DFT results

formula, case, method, result
cubic diamond (C), "Mg_C–Ge_C, charge -1, spin 1/2, about Cs symmetry, nucleus: C with 4 C at 1.49 to 1.58 Å, 2.24 Å from the atom with the most spin, mean of 2 alike", DFT-HSE06, A_iso(¹³C) 35.8 MHz; ¹³C anisotropic hyperfine parameter b (A∥ = a + 2b) 1.55 MHz; local spin population from Voronoi analysis 0.019 electrons; s-projected spin magnetization within the atom's PAW sphere 0.005 electrons; net p-electron spin within the atom's projector augmented-wave sphere 0.006 electrons
4H-SiC, "Pd_Si, 4H polytype, charge +1, spin 1/2, on the hexagonal site of Si, about C3v symmetry, nucleus: C with 4 Si at 1.88 to 1.89 Å, 6.36 Å from the atom with the most spin, mean of 3 alike", PBEsol on HSE06 geometries, A_iso(¹³C) 8.39 MHz; ¹³C anisotropic hyperfine parameter b (A∥ = a + 2b) 1.40 MHz; local spin population from Voronoi analysis 0.014 electrons